When the (010) surface of HgZn15Si8O32 [P1] is calculated with r²SCAN, the surface energy is 0.93 J/m².
We ran r2SCAN+rVV10 on a (20-21)-oriented surface of Gd3Pt5 intermetallic [P-62m, no. 189] and found that its surface energy is 1.67 J/m².
When a (110)-oriented surface of disilicon dinitride oxide [Cmc2_1, no. 36] is calculated with r²SCAN, the surface energy is 2.03 J/m².
We ran r²SCAN on a (0001)-oriented surface of ordered Mg1.5Cd1.5Rh [P-62m, no. 189] and found that its surface energy is 1.11 J/m².
When a (001)-oriented surface of lanthanum phosphide LaP7 [P2_1/c, no. 14] is calculated with r2SCAN+rVV10, the surface energy is 0.90 J/m².
We ran r2SCAN+rVV10 on a (110)-oriented surface of mercury cadmium sulfide Hg2CdS3 [Cmc2_1, no. 36] and found that its surface energy is 0.37 J/m².
When a (100)-oriented surface of Ag2SiTe2Se [Imm2, no. 44] is calculated with r2SCAN+rVV10, the surface energy is 0.22 J/m².
We ran r²SCAN on a (211)-oriented surface of L12 Pt3Pb [Pm-3m, no. 221] and found that its surface energy is 1.21 J/m².
When a (11-1)-oriented surface of dithallium tritelluride [C2/c, no. 15] is calculated with r2SCAN+rVV10, the surface energy is 0.31 J/m².
When a (013)-oriented surface of strontium copper germanide Sr3Cu4Ge4 [Immm, no. 71] is calculated with r²SCAN, the surface energy is 0.74 J/m².
When a (100)-oriented surface of scandium silver germanide Sc2AgGe2 [P4/mbm, no. 127] is calculated with r²SCAN, the surface energy is 1.27 J/m².
We ran r²SCAN on the (112) surface of Ge2BSb [I-42d] and found that its surface energy is 0.91 J/m².
We ran r²SCAN on a (11-20)-oriented surface of ordered Mg0.75Cd0.25Te0.9375S0.0625 [R3m, no. 160] and found that its surface energy is 0.59 J/m².
When a (310)-oriented surface of hafnium silicide Hf3Si [P4_2/n, no. 86] is calculated with r2SCAN+rVV10, the surface energy is 2.40 J/m².
We ran GGA-PBEsol on the (010) surface of Sn7WO16 [Immm] and found that its surface energy is 0.77 J/m².
When a (11-2)-oriented surface of manganese gallium fluoride MnGaF5 [C2/c, no. 15] is calculated with r²SCAN, the surface energy is 0.43 J/m².
We ran r²SCAN on a (0001)-oriented surface of Ir2Pd intermetallic [P-3m1, no. 164] and found that its surface energy is 1.93 J/m².
We ran r²SCAN on a (21-30)-oriented surface of UPd2Al3 intermetallic [P6/mmm, no. 191] and found that its surface energy is 1.66 J/m².
When the (332) surface of Zr3Pd3Sb4 [I-43d] is calculated with r2SCAN+rVV10 (remark: may be polar), the surface energy is 1.47 J/m².
We ran r²SCAN on the (100) surface of LiGdMo2O8 [P2/c] and found that its surface energy is 0.28 J/m².
When a (211)-oriented surface of Ta4CoBe intermetallic [I422, no. 97] (ISPIN = 1) is calculated with r²SCAN, the surface energy is 2.73 J/m².
When the (110) surface of FeIr3 [Pm-3m] is calculated with r²SCAN, the surface energy is 2.66 J/m².
We ran r2SCAN+rVV10 on a (21-34)-oriented surface of ordered NaI0.5Cl0.5 [R-3m, no. 166] and found that its surface energy is 0.28 J/m².
We ran GGA-PBEsol on the (213) surface of Nb5Si3 [I4/mcm] and found that its surface energy is 2.50 J/m².
When the (021) surface of SrTi2O5 [Cmcm] is calculated with r²SCAN, the surface energy is 0.79 J/m².
We ran r²SCAN on a (010)-oriented surface of RbPdCd3 intermetallic [Imma, no. 74] and found that its surface energy is 0.49 J/m².
When a (13-1)-oriented surface of copper tin arsenide CuSn2As3 [Cc, no. 9] is calculated with r²SCAN, the surface energy is 0.63 J/m².
We ran r2SCAN+rVV10 on a (10-12)-oriented surface of titanium arsenide [P6_3/mmc, no. 194] and found that its surface energy is 1.60 J/m².
When a (01-15)-oriented surface of As3Se2 [R-3m, no. 166] is calculated with r2SCAN+rVV10 (remark: perhaps lowered by a distortion), the surface energy is 0.23 J/m².
We ran r²SCAN on a (11-21)-oriented surface of Sc3Pd2In3 intermetallic [P-62m, no. 189] and found that its surface energy is 1.18 J/m².
When a (103)-oriented surface of bismuth scandium oxide BiSc2O2 [I4/mmm, no. 139] is calculated with r²SCAN, the surface energy is 0.81 J/m².
We ran r²SCAN on the (10-11) surface of CaRh6As4 [P-6m2] and found that its surface energy is 1.32 J/m².